First-principles data

Crystal	Space group	System	Method	Remark	Result
monoclinic HfO2	P21/c	yttrium–magnesium defect pair (Y_Hf–Mg_Hf), charge 0, spin 1/2, about C1 symmetry, nucleus: O with 3 Hf at 2.05 to 2.14 Å, 3.28 Å from the atom with the most spin	r2SCAN on HSE06 geometries	-	electric quadrupole interaction constant eQV_zz/h of O-17 0.99 MHz; net unpaired spin inside the atomic Voronoi polyhedron 0.101 electrons
reaction Si(CH3)(N(C(CH3)(NCH3))(CH3))* → Me-amd* + SiCH3* on Co(0001)	-	Me-amd: N,N'-dimethylacetamidinate	harmonic transition-state theory on RPBE//rev-vdW-DF2	-	log10 k_fwd (s⁻¹) at 200 °C 10.7; log10 k_fwd (s⁻¹) at 300 °C 11.1; log10 k_fwd (s⁻¹) at 400 °C 11.4; log10 of the reverse reaction rate per site in s⁻¹ at unit coverages and 300 °C 8.2
attack of H2O2 on the oxidized tin nitride surface model Sn(OH)3-NHSn(OH)3 in water that cleaves Sn–N and leaves O–O intact	-	extra explicit waters: 3, etchant: 1 M, path: new group binds to the metal first	ωB97M-V/C-PCM//B3LYP-D4	this method missed its lab check; the metal has fewer neighbors than in many solids, so may react far more easily than its film; the metal may hold too few waters; ωB97M-V's barriers on metals are below measured ones; forms with a further bridge, which can be much lower, were left out	ΔG‡(25 °C, largest rise from reactants or any earlier minimum) 61.6 kJ mol⁻¹; common logarithm of the transition-state theory (TST) rate per bond per second in 1 molar etchant at 25 °C 2.0
luzonite-type Ga0.75Al0.25As	-	gold replacing aluminum, chemically ordered alloy	DFT (r2SCAN)	this charge state isn't settled	Bader charge of the Au atom in charge state 0 -0.24 e
In2S2Se monolayer, α-In2Se3 structure, sulfur-indium-selenium-indium-sulfur from the bottom	-	in a form with sixfold metals and the middle anion off-centre, on the polar form's lattice	r2SCAN+rVV10	not checked against measurements	total-energy difference E − E(polar) -70.81 meV per 5-atom cell
adsorbed CHCHCCHC on Al-terminated NiAl(100)	-	-	optB88-vdW//rev-vdW-DF2	the same calculation in rev-vdW-DF2 missed its lab check	ΔEf [CH4(g)/H2(g) reference] 4.96 eV
In-doped antipolar orthorhombic Pbca HfO2 with 6.25% In on the cation sites and 1.56% charge-compensating O vacancies on the O sites	-	in-plane cell vectors of the polar phase's (001) plane scaled by -2% biaxial strain, own orientation of lowest energy, one special quasi-random Hf30In2O63 cell	DFT (PBEsol)	not checked against measurements	shortest pseudocubic lattice parameter 4.927 Å; intermediate pseudocubic lattice constant 5.126 Å; long-axis lattice parameter of the pseudocubic cell 5.234 Å
bare Pt(111) slab	-	O atom (bonded to H and C; donating an H bond to O) of intact adsorbed acetylacetone (enol), at a coverage of 0.94/nm²	r2SCAN ΔSCF on r2SCAN+rVV10 geometries	not checked against measurements	core-level O 1s binding-energy shift (relative to O bonded to H and C in gaseous Hacac, after adding the adsorbate-free surface's work function) -0.69 eV; initial-state part of the O 1s shift (relative to O bonded to H and C in gaseous Hacac, after adding the adsorbate-free surface's work function) 1.91 eV; final-state (screening) part of the O 1s shift (relative to O bonded to H and C in gaseous Hacac, after adding the adsorbate-free surface's work function) -2.60 eV
rutile O2Sn	P42/mnm	lanthanum replacing tin, defects of charge -1 at 1×10²⁰ cm⁻³, no scattering by free electrons or holes, mean over crystal directions	PBEsol (partly with r2SCAN force constants) + T-matrix and Boltzmann transport	the same calculation in r2SCAN missed its lab check on dopants that give free carriers; the defect's scattering is probably a little low	κph at T = 200 K 36.1 W/(m·K); κph at T = 400 K 19.9 W/(m·K); κph at T = 600 K 13.7 W/(m·K)
cubic Ni3Si	Pm-3m	diffusion of interstitial gold	optB86b-vdW on r2SCAN geometries	not checked against measurements	3D migration barrier 1.51 eV; transition-state solution energy of Au, highest saddle, vs. elemental bulk Au 5.85 eV
diamond cubic Si	Fd-3m	tellurium–indium defect pair (Te_Si–In_Si), charge 0, spin 1/2, about C3v symmetry, nucleus: Si with 4 Si at 2.35 to 2.36 Å, 3.63 Å from the atom with the most spin, mean of 6 alike	hybrid DFT (HSE06)	the cell is far too small for this state; the isotropic part lacks core polarization	²⁹Si a_iso -11.1 MHz; ²⁹Si dipolar hyperfine coupling T (A∥ = a_iso + 2T) -0.52 MHz
reaction C6H6* → cyclo[CCHCHCHCHCH]* + H* on Si-terminated tetragonal WSi2(112) precovered with 14.5 Si per nm²	-	surface cell area 1.24 nm²	RPBE//rev-vdW-DF2	the layer rearranges into a lower form than its reference; an adsorbed state may be short-lived; the search may have missed a lower arrangement of the layer; the reactant is unbound in this method, so this means little	activation energy from the adsorbed reactant 0.81 eV
amorphous In-Zn oxide (In:Zn = 1:5)	-	Zn atom (bonded to 4 O; 3.71 Å from the defect) at an O vacancy (charge +2; the missing O was bonded to 2 In and 2 Zn; nearest metals In at 2.2 Å, Zn at 2.2 Å, In at 2.4 Å, Zn at 2.5 Å and Zn at 3.2 Å)	HSE06 on r2SCAN geometries	such values missed their lab check; a learned potential made the glass; the structure isn't a minimum in HSE06	C_Q(⁶⁷Zn) 24.2 MHz
TiN(111) slab capped by a complete layer of NH in place of the next N plane	-	surface N atom (bonded to H and 3 Ti, and to Al of the adsorbate; donating an H bond to N; 0.2 Å above the adsorbate-free surface's top heavy atom) beside intact adsorbed AlMe2(OiPr), at a coverage of 1.08/nm²	r2SCAN ΔSCF on r2SCAN+rVV10 geometries	its lab check passed, but had no case like this; an idealized termination	binding energy of the N 1s photoemission line (zero at the Fermi level, calibrated using one measured line) 397.03 eV; N 1s relative binding energy (substrate line set to zero) -0.19 eV; initial-state term of ΔEB(N 1s) relative to the substrate line -0.83 eV; N 1s core-level shift from the substrate line (final-state part only) 0.64 eV
rhombohedral AlLaO3	R-3c	nickel replacing aluminum	DFT (r2SCAN)	this charge state isn't settled	d_min(Ni–O), q = +1 1.88 Å; displacement of Ni from the lattice site in charge state +1 0.00 Å; d_min(Ni–O), q = 0 1.90 Å; displacement of Ni from the lattice site in charge state 0 0.00 Å; d_min(Ni–O), q = -1 2.00 Å; displacement of Ni from the lattice site in charge state -1 0.00 Å
fourth transition state in the aqueous cleavage of the Si-N bond of Si(NHSiH3)(NH2)2-NHSiH3 (a cluster model of silicon nitride) by H3PO4 with H3O⁺	-	3 further explicit waters, etchant at 1 mol/L, its parts already together, associative path; at this point: Si-N breaks	ωB97M-V/SMD//B3LYP-D4	-	Wiberg bond order (WBO) of the silicon–nitrogen bond to the leaving group 0.12; central Si atomic charge (IAO) 1.80 e; intrinsic atomic orbital (IAO) charge of the departing nitrogen -1.00 e